Simulation summary

Calculations on a surface Ir atom (bonded to 9 Ir, and to C of the adsorbate; 1.1 Å below the adsorbate-free surface's top heavy atom; one of 2 alike) beside reacted InMe3 (split into CH3In (on Ir) and 2 × CH3 (on Ir)) on Ir(111) slab with a p(2×2) array of O adatoms in threefold fcc positions (¼ monolayer) (coverage 0.98 × 10¹⁴ cm⁻²) with r2SCAN ΔSCF on r2SCAN+rVV10 geometries (remark: its lab check passed, but had no case like this; other products may be lower) yield an Ir 4f7/2 core-level binding energy (CLBE, Fermi-level reference, aligned to one measured peak) of 60.37 eV, a XPS chemical shift of Ir 4f7/2 from the substrate component of -0.44 eV, an Ir 4f7/2 BE shift from the substrate line (initial-state part only) of -0.56 eV and an Ir 4f7/2 core-level shift from the substrate line (final-state part only) of 0.12 eV.